Computed values

Formula & Symmetry & Theory & Calculated band gap [eV] \\
\hline
Ba₃Sr₃S₂Se₄ & C2 & HSE06 hybrid DFT & 2.97 \\